Computed values

When a neutral Va_Cu center in Nb-Co-Cu compound NbCo₄Cu [F4̄3m] (relative to the pure elements, supercell of 24 atoms) is calculated with PET-OMat-S (machine-learned potential), the E_f is 1.9 eV.

When CsNa₂H₂F (010) [Immm] (6.9 Å thick) is calculated with hybrid DFT (HSE06), the calculated bandgap energy is 4.1 eV.

We ran DFT (r2SCAN) on a W_Ta center in sodium bismuth tantalum oxide NaBi₂TaO₆ [R3] (substituted fraction x = 1/4) (remark: doubtful: the run may have ended in a false, metastable or unconverged electronic or spin state) and found that its length of lattice vector a is 5.814 Å, its c-axis length is 14.61 Å, its doped-site bond distance d_avg, averaged over the 6 nearest neighbours is 1.985 Å and its volume change per atom is -0.457 %.

We ran DFT (PBEsol) on a (010) slab of yttrium bismuth oxide YBiO₄ [C2/c] (16.6 Å thick) and found that its ionization energy is 7.0 eV.

When a (110) slab of Au-In compound Au₅In [P2/m] (5.7 Å thick) is calculated with hybrid DFT (HSE06), the calculated bandgap energy is 0.0 eV.

We ran MACE-MPA-0 (machine-learned potential) on the Ta-Mo-Ru-Rh compound TaMoRuRh₅ [Amm2] and found that its bulk modulus B is 301 GPa.

When a neutral Va_Pd center (next to 4 Cu, 4 Pd and 4 Sn) in Pd-Cu-Sn compound Pd₄Cu₃Sn₂ [C2/m] (36 atoms per supercell) is calculated with r²SCAN+D3(BJ)-ATM, the density of states within about 0.4 eV of the Fermi energy is 0.334 states/eV per atom.

When a Bi_Te center (site 3 of 4) in Mg₃Cd₃S₂Te₄ [P1] (substituted fraction x = 1/12) is calculated with PET-OMAD-S (machine-learned potential), the substitution energy is 1.9 eV.

We ran hybrid DFT (HSE06) on a (112̄0) slab of magnesium zinc telluride MgZn₃Te₄ [P3m1] (4.3 Å thick) and found that its E_vac − E_CBM is 2.7 eV.

We ran DFT (r2SCAN) on AgIn₂AsSe₂ (100) [I4̄m2] (8.5 Å thick) and found that its E_surf is 0.4 J m⁻².

We ran DFT (r2SCAN) on a (112̄0) slab of vanadium gallium carbide V₂GaC [R3m] (7.2 Å thick) and found that its WF is 3.7 eV.

We ran DFT (PBEsol) on Ni2SnSb [Pmmn] and found that its density of states within about 0.2 eV of the Fermi energy is 0.513 states/eV per atom, its shear modulus (VRH average) is 58.87 GPa, its Young's modulus E in the Hill approximation is 153.7 GPa, its polycrystalline Poisson's ratio ν (Hill average) is 0.306, its polycrystalline longitudinal sound velocity is 4.867 km s⁻¹ and its polycrystalline transverse sound velocity is 2.575 km s⁻¹.

When a (101) slab of zirconium aluminum arsenide Zr₄AlAs [P4/mcc] (6.3 Å thick) is calculated with hybrid DFT (HSE06), the WF is 3.5 eV.

We ran DFT (r2SCAN) on an Ag_Rh center in skutterudite RhP₃ (substituted fraction x = 1/8) and found that its length of lattice vector a is 8.074 Å, its doped-site bond distance d_avg, averaged over the 6 nearest neighbours is 2.501 Å and its volume change per atom is 1.784 %.

We ran hybrid DFT (HSE06) on a Ni_Pt center in platinum gallium germanide Pt₆Ga₈Ge [R3̄] (substituted fraction x = 1/12) and found that its density of states within about 0.4 eV of the Fermi energy is 0.189 states/eV per atom.

When the barium copper silver oxide Ba₄CuAgO₈ [Cmmm] is calculated with OFR2 (remark: doubtful: it includes the strain energy of another functional's geometry), the formation energy referenced to the I4/mmm phases of Ba₂CuO₄ and Ba₂AgO₄ is -0.302 meV atom⁻¹.

When a (100) slab of Sc-Rh-Au compound ScRhAu₂ [I4/mmm] (9.7 Å thick) is calculated with r²SCAN+SOC, the WF is 4.4 eV.

When a neutral Va_In center (site 1 of 8) in In₈P₇Sb [R3m] (48 atoms per supercell) is calculated with r²SCAN+D3(BJ)-ATM (remark: doubtful: the moment doesn't fit the electron count, so bands are partly filled on this k-mesh), the net μ_spin per cell is 2.111 μB and the largest atomic spin magnetic moment is 0.437 μB.

We ran DFT (PBEsol) on the manganese iron copper telluride MnFeCu₂Te₄ [P4̄2m] (remark: not the ground state; doubtful: the cell and its end members may not have kept one structure) and found that its formation energy referenced to the P4̄3m phases of MnCu₃Te₄ and MnFe₃Te₄ is -2.578 meV atom⁻¹.

When B substituting for C (site 1 of 3) in Y4C5 [Pbam] (1 in 20) is calculated with DFT (PBEsol) (remark: doubtful: the cells may differ in a second way, such as a distortion that only some of them made, so their differences needn't come from the stated change), the density of states within about 0.4 eV of the Fermi energy is 0.362 states/eV per atom.

When TaNbFe6 [P4/mmm] is calculated with DFT (PBEsol), the cell volume per atom is 12 Å^3/atom.

When Sc₂Fe₄SiGeC₂ [Amm2] is calculated with SevenNet-l3i5 (machine-learned potential), the shear modulus (VRH average) is 49.81 GPa, the Young's modulus E in the Hill approximation is 134.3 GPa, the highest zone-center phonon frequency of the computed cell is 986.2 cm-1, the formation energy referenced to the Cmcm phases of ScFe₂SiC and ScFe₂GeC is -0.328 meV atom⁻¹, the polycrystalline Poisson's ratio ν (Hill average) is 0.348 and the polycrystalline longitudinal sound velocity is 6.082 km s⁻¹.

We ran DFT (r2SCAN) on the (110) surface of BaY4In5 [P4/mmm] (5.3 Å film) (remark: doubtful) and found that its density of states within about 0.2 eV of the Fermi energy is 0.707 states/eV per atom.

When the (110) surface of LaPdIn4 [Cmcm] (4.4 Å film) is calculated with HISS, the density of states within about 0.2 eV of the Fermi energy is 0.548 states/eV per atom.

When a (101̄0) slab of Fe-Pt-Ni compound Fe₂PtNi [R3̄m] (6.8 Å thick) is calculated with DFT (PBEsol), the net magnetization is 1.7 μ_B/atom.

We ran DFT (r2SCAN) on a (001) slab of nickel gold silicide Ni₄Au₂Si₇ [C2/m] (22.4 Å thick) and found that its density of states within about 0.2 eV of the Fermi energy is 0.302 states/eV per atom.

We ran PET-OMat-S (machine-learned potential) on a neutral Va_In center in Ti-Ir-In compound Ti₃Ir₄In [P4/mmm] (relative to the pure elements, supercell of 32 atoms) and found that its E_f is 1.3 eV.

When the manganese vanadium platinum carbide MnV₄PtC₂ [Immm] is calculated with DFT (PBEsol), the elastic Debye temperature θD is 580.4 K.

We ran DFT (r2SCAN) on an As_S center (site 2 of 3) in a sheet of Sn₅S₆Se₄ (substituted fraction x = 1/12) and found that its length of lattice vector a is 3.727 Å, its lattice constant b is 32.42 Å, its out-of-plane distance between the outermost atoms is 3.331 Å, its doped-site bond distance d_avg, averaged over the 3 nearest neighbours is 2.714 Å and its ΔA_atom/A_atom is -0.060 %.

We ran DFT (PBEsol) on a Gd_Tb center in Ba₂TbSbO₆ [Fm3̄m] (substituted fraction x = 1/4) and found that its net μ_spin per cell is 25 μB and its largest atomic spin magnetic moment is 6.744 μB.

When a (101̄0) slab of Ir-Co-Pt compound IrCo₂Pt [R3̄m] (7.6 Å thick) is calculated with DFT (r2SCAN), the net magnetization is 1.3 μ_B/atom.

We ran DFT (r2SCAN) on a Se_S center in PtPS [P2₁3] (substituted fraction x = 1/16) and found that its substitution energy is 0.3 eV.